First-principles data

With DFT-PBEsol, we obtain for B2 TiRu (Pm-3m) a theoretical band-gap energy of 0.00 eV. In the lab, it shows a band gap of 0 eV (B2, a metal, no gap).
Calculations on InAl2GaSe6 (Cm) with HSE06@PBE yield a theoretical band-gap energy of 1.13 eV.